Within PBE, MoHfS4 (space group Cmmm) is found to have a ΔE$_{f}$ of -0.95 eV atom⁻¹.
Within PBE, B20 iron monosilicide (at a pressure of 6 GPa) is found to have a cell volume per atom of 10.8 Å³/atom.
Pb$_{4}$Sn$_{2}$C$_{3}$Ge$_{3}$ (space group #156) was studied in PBEsol (remark: doubtful: it includes the strain energy of another functional's geometry), where its ΔE$_{f}$ equals 0.81 eV atom⁻¹.
Within PET-OMat-S (machine-learned potential), κ-carbide AlFe$_{3}$C (under uniaxial strain of +0.75% in the [001] direction) is found to have a cell volume per atom of 10.5 Å³/atom.